crystal	symmetry	method	interband contribution to ε_2 at 3 eV	interband contribution to ε_2 at 5 eV
ZrTaFeRu	#99	r²SCAN	21	15